{"formula": "InAl2GaAs2Sb2", "sg": "Pm", "case": "-0.75% biaxial strain in the (010) plane", "xc": "PBEsol", "frequency of the lowest Γ-point optical mode (negative values denote imaginary frequencies) [cm^-1]": 36.08}
{"formula": "YAl3O6 (yttrium aluminum oxide)", "sg": "R-3", "xc": "PBEsol", "static k value": 13.2}
{"formula": "Fr2Na3BrCl4", "sg": "Cm", "xc": "r2SCAN", "ω_max(Γ) of the simulation cell [cm^-1]": 203.5, "enthalpy of mixing ΔH_mix from the C2/m end members Fr2Na3Br5 and Fr2Na3Cl5 [meV atom⁻¹]": 2.843}
{"formula": "ZnTiF6", "sg": "Fm-3m", "case": "+3% biaxial strain in the (001) plane, other dimensions held", "xc": "r2SCAN50", "computed min. direct gap [eV]": 10.88}
{"formula": "Sr3GaO (strontium gallium oxide)", "sg": "Pm-3m", "xc": "r2SCAN", "atomic volume [Å^3/atom]": 26.9}
{"formula": "InYTe2 (indium yttrium telluride)", "sg": "R3m", "case": "in the InBiTe2 lattice", "xc": "PBEsol", "frequency of the lowest Γ-point optical mode (negative values denote imaginary frequencies) [cm^-1]": 55.67}
{"formula": "ordered In0.5Al0.5Sb", "sg": "P-4m2", "case": "(001) in-plane biaxial strain of +1%", "xc": "PET-OMAD-S (machine-learned potential)", "energy relative to the unstrained structure [meV atom⁻¹]": 1.319, "mean in-plane stress (negative in compression) [GPa]": 0.674}
{"formula": "SrAl2Te4 (strontium aluminum telluride)", "sg": "P4/nbm", "case": "(110) in-plane biaxial strain of -1%", "xc": "PBEsol", "atomic volume [Å^3/atom]": 31.5}
{"formula": "ordered Mg0.25Zn0.75O", "sg": "P-4m2", "xc": "SevenNet-l3i5 (machine-learned potential)", "formation energy from the elements [eV per atom]": -1.73}
{"formula": "HgN6 (mercury nitride)", "sg": "C2", "case": "in the ZnN6 lattice", "xc": "HSE06", "remark": "doubtful: two programs disagree under PBEsol", "computed electronic band gap [eV]": 3.33}
{"formula": "AlBiO3", "sg": "C2/m", "case": "+1% biaxial strain in the (001) plane", "xc": "r2SCAN+D4", "computed min. direct gap [eV]": 3.449}
{"formula": "Rh2Zr3Cd intermetallic", "sg": "Fmmm", "xc": "PET-MAD-S 1.6 (machine-learned potential)", "remark": "doubtful: it relaxed to a cell whose proportions differ from the given one's by over 8%", "formation energy from the elements [eV per atom]": -0.23}